Simulation summary

Compound  Symmetry  System  Theory  Remark  Result  lab value
rhombohedral NaBiTi2O6 (sodium bismuth titanium oxide)  R3, #146  neutral Ti-site vacancy (V_Ti) (6-fold site), 30-atom simulation cell  DFT-PBEsol  -  total spin moment m_s of the cell 2 μB; max. atomic spin moment m_s 0.676 μB  -
monoclinic SnPtS2Se2  C2/m, #12  sheet, 1-layer-thick film  r²SCAN+rVV10  doubtful: it includes the strain energy of another functional's geometry  formation energy per atom -0.42 eV atom⁻¹  -
rhombohedral La4Al3GaO12 (lanthanum aluminum gallium oxide)  R-3, #148  -  DFT-PBEsol  doubtful  hole conductivity effective mass (directional harmonic mean) 1.646 m₀  -
tetragonal Sc2BC2  I4/mmm, #139  neutral Sc-site vacancy (V_Sc), 25-atom simulation cell  DFT (r2SCAN)  -  D(E) averaged from about 0.4 eV below to about 0.4 eV above E_F 0.323 states/eV per atom  -
rhombohedral AlInO3 (aluminum indium oxide)  R3c, #161  -  DFT-PBE  -  cell volume per atom 10.5 Å^3/atom  -
cubic ZrN(001) surface  -  t_film = 9.2 Å  DFT (LDA)  -  work function φ 2.56 eV  ZrN (Fm-3m): work function = 3.9 eV
monoclinic MoSeS  C2/m, #12  sheet, 1-layer-thick film  DFT (r2SCAN)  -  VBM depth below vacuum 5.74 eV  -
trigonal GeSi3  P3m1, #156  substitutional Mg on the Si site (Mg_Si) (site 5 of 9), 1 out of 27  DFT (r2SCAN)  -  energy of substitution 2.16 eV  -
CaF2-type CoSi2  -  -  DFT (LDA)  -  lattice parameter a 5.274 Å  a = 5.356 Å (CaF2 structure, 298 K)
Ga4P3As  R3m  S substituting for P (site 1 of 3), 1 in 12  DFT-PBEsol  -  energy of substitution 0.45 eV  -
PbO  -  sheet  DFT (r2SCAN)  -  conduction band minimum below the vacuum level 1.78 eV  -
Ti3VO8  Cm  -  WC  -  max. atomic spin moment m_s 0.874 μB  -
monoclinic Cd2Bi2O4BrCl  Pm, #6  -  PBE+D3(BJ)  -  formation energy per atom -1.24 eV atom⁻¹  -
Pt3PdGe2Si2  Pm  As substituting for Si (next to 1 Pd and 5 Pt), 25% As  DFT-PBEsol  -  lattice parameter a 5.690 Å; lattice constant b 3.650 Å; unit-cell parameter c 6.083 Å; mean dopant-site bond length (CN = 6) 2.601 Å; ΔV_atom/V_atom 1.845 %  -
trigonal In3AsSb2(11-20) surface  P3m1, #156  t_film = 6.8 Å  SevenNet-0 (machine-learned potential)  -  surface energy 0.33 J/m2  -
rhombohedral SnSb2Te4  R-3m, #166  sheet, 1-layer-thick film  rev-vdW-DF2  -  conduction band minimum below the vacuum level 4.45 eV  -
tetragonal SrCaTe2 (strontium calcium telluride)  P4/mmm, #123  (110) surface, t_film = 12.9 Å  DFT-PBEsol  -  conduction band minimum below the vacuum level 2.93 eV  -
trigonal PtPdTe4 (platinum palladium telluride)  P-3m1, #164  substitutional Br on the Te site (Br_Te) (next to 3 Pt), 1 out of 16  DFT (r2SCAN)  doubtful: it includes the strain energy of another functional's geometry  energy of substitution 0.39 eV  -
Li4Na2HgPb  P4/mmm  -  DFT-PBE  -  D(E) averaged from about 0.4 eV below to about 0.4 eV above E_F 0.386 states/eV per atom  -
CsCl-type MnPd  -  neutral Pd-site vacancy (V_Pd), in the palladium-rich limit, using a cell of 32 atoms  DFT-PBE  -  energy of formation 1.69 eV  -
demicheleite-(I) (BiSI)  Pnma, #62  -  GLLB-SC  -  electron effective mass 0.41 m₀  -
monoclinic Ta5NbN6 (tantalum niobium nitride)  Pm, #6  neutral Nb-on-Ta antisite defect (Nb_Ta) (site 3 of 5), 24-atom simulation cell  rev-vdW-DF2  doubtful  D(E) averaged from about 0.4 eV below to about 0.4 eV above E_F 0.117 states/eV per atom  -
zinc-blende AlSb(110) surface  -  t_film = 10.9 Å  DFT-PBE  -  calculated lowest direct band-gap energy E_dir 1.230 eV  bulk AlSb (zincblende, F-43m): smallest direct gap = 2.3 eV (295 K, critical point E0, electroreflectance)
trigonal Ba2SrNb3O9 (barium strontium niobium oxide)  P-3m1, #164  -  MACE-MPA-0 (machine-learned potential)  -  incompressibility 160 GPa  -
monoclinic InGaP2 (indium gallium phosphide)  Pm, #6  neutral In-site vacancy (V_In) (site 2 of 3), 24-atom simulation cell  DFT-PBEsol  -  calculated width of the largest electronic gap close to E_F 0.608 eV; calculated gap between the highest occupied and lowest unoccupied levels 0.000 eV  InGaP2 (phase not stated): band gap = 1.83 eV (p-type layer in tandem cell)
1T-HfS2  P-3m1  sheet, 5 layers  LAK  -  VBM depth below vacuum 6.66 eV  -
tetragonal Na4Li2CdBr8 (sodium lithium cadmium bromide)  I4/mmm, #139  -  SevenNet-l3i5+D3(BJ) (machine-learned potential)  -  Hill shear modulus 11.74 GPa; E_VRH 29.99 GPa; highest zone-center phonon frequency of the computed cell 243.6 cm-1  -
monoclinic Sc2AlN3 (scandium aluminum nitride)  P2/m, #10  -  DFT-PBE  -  Hill shear modulus 153.7 GPa; E_VRH 369.4 GPa; VRH Poisson's ratio 0.201  -
monoclinic YInSi2O7  C2, #5  -  DFT-PBEsol  -  hole conductivity effective mass (directional harmonic mean) 2.355 m₀; Hill shear modulus 58.85 GPa; E_VRH 155.7 GPa; highest zone-center phonon frequency of the computed cell 1064 cm-1; alloy formation enthalpy from the C2/m parent compounds In2Si2O7 and Y2Si2O7 5.560 meV per atom; VRH Poisson's ratio 0.323  -
TaNbAsP  Imm2  (010) surface, 3.4 Å film  DFT-PBEsol  -  surface energy 2.11 J/m2  -
Sn2Si3C2Ge3  R3m  -  DFT (r2SCAN)  doubtful  D(E) averaged from about 0.2 eV below to about 0.2 eV above E_F 0.101 states/eV per atom  -
ilmenite-type LiNbO3(0001) surface  -  t_film = 4.7 Å  DFT-PBEsol  -  calculated lowest direct band-gap energy E_dir 4.100 eV  bulk LiNbO3 (R3c): smallest direct gap = 3.9 eV (single crystal, 298 K, direct transition)